Crystal & System & Theory & Remark & Total spin moment in charge state 0 [Bohr magnetons] & Cl–Si bond length, the shortest bond of the Cl atom, in charge state 0 [Å] & Atomic charge of Cl in the intrinsic atomic orbital basis, charge state 0 [e] \\
\hline
Si dangling bond (backed by two C and one N) with an added Cl near the nitrided SiO$_{2}$/4H-SiC(11-20) interface & 0.7 Å into the 4H-SiC from interface 2 & HSE06 hybrid DFT & one site in one model & 0.00 & 2.017 & -0.24 \\